First-principles data

According to r2SCAN meta-GGA, a sodium atom occupying an indium lattice site in c-In2O3 (global-minimum configuration found for each charge state) (remark: not checked against measurements) has a V_rel (q = 0) of 2.2 Å³, a minimum dE_f/dε over defect orientations for biaxial tensile strain in the (001) plane, charge state 0 of -90 meV/%, a maximum dE_f/dε over defect orientations for biaxial tensile strain in the (001) plane, charge state 0 of 96 meV/%, a strain derivative of the defect formation energy for uniaxial stress along [110] (tensile strain positive), charge state 0, minimum over defect orientations of -31 meV/% and a strain derivative of the defect formation energy for uniaxial stress along [110] (tensile strain positive), charge state 0, maximum over defect orientations of 76 meV/%.
According to HSE06 hybrid DFT, O on P's site in zinc-blende InP in F-43m (in its lowest form at each charge) has a relaxation volume of the defect with charge +1, electron chemical potential at the VBM of -19.7 Å³, a relaxation volume in charge state +1 with the Fermi level at the conduction band minimum of -5.5 Å³, a linear strain dependence of the formation energy under in-plane biaxial tension on (001), defect charge +1, Fermi level pinned at the valence band edge of 79 meV/% and a strain sensitivity of the charged-state formation energy at the VBM, q = +1, uniaxial tensile stress along [110], signed per unit tensile strain of 39 meV/%.